First-principles data

r²SCAN gives kingstonite (Rh3S4) (C2/m) a N_4d(E<sub>F</sub>) of Rh in states/(eV·Rh atom) of 0.23 and a N_3p(E<sub>F</sub>) of S in states/(eV·S atom) of 0.16.
r²SCAN gives intermetallic Y<sub>3</sub>IrIn<sub>5</sub> (P-62m, no. 189) an average Bader volume of Y of 17.4 Å³, an average Bader volume of Ir of 27.5 Å³ and an average Bader volume of In of 27.3 Å³.
r²SCAN predicts that intermetallic LaNi<sub>2</sub>Sn<sub>2</sub> (P2<sub>1</sub>/m, no. 11) has a width of the energy range where the principal components of Re ε differ in sign of 0.00 eV and an absorptive part ε<sub>2</sub> of the interband dielectric function averaged from 800 to 2500 nm of 30.
r²SCAN predicts that copper manganese indium selenide (CuMn<sub>4</sub>InSe<sub>8</sub>) (F-43m, no. 216) has a N_3d(E<sub>F</sub>) of Cu in states/(eV·Cu atom) of 0.30, a N_5s(E<sub>F</sub>) of In in states/(eV·In atom) of 0.014, a N_5p(E<sub>F</sub>) of In in states/(eV·In atom) of 0.039, a N_3d(E<sub>F</sub>) of Mn in states/(eV·Mn atom) of 0.31 and a N_4p(E<sub>F</sub>) of Se in states/(eV·Se atom) of 0.44.
HSE06 predicts that Rb2U2SnTe6 (C2/m) has a calculated direct gap E<sub>g</sub>^dir of 1.42 eV.
r²SCAN predicts that lanthanum platinum silicide (LaPt<sub>2</sub>Si) (Cmcm, no. 63) has a real permittivity ε′ at 633 nm of -0.08 and an imaginary part of the dielectric constant at a wavelength of 633 nm of 14.
r²SCAN gives BaO<sub>6</sub>PtSb (P312, no. 149) a N_5d(E<sub>F</sub>) of Ba in states/(eV·Ba atom) of 0.015, a N_5d(E<sub>F</sub>) of Pt in states/(eV·Pt atom) of 0.45, a N_5s(E<sub>F</sub>) of Sb in states/(eV·Sb atom) of 0.002, a N_5p(E<sub>F</sub>) of Sb in states/(eV·Sb atom) of 0.015 and a N_2p(E<sub>F</sub>) of O in states/(eV·O atom) of 0.12.
r2SCAN+U gives Ca3Mn2AmO8 (P4mm) a saturation magnetic polarisation J<sub>s</sub> of 0.41 T and a DOS spin polarization at E<sub>F</sub> of 71 %.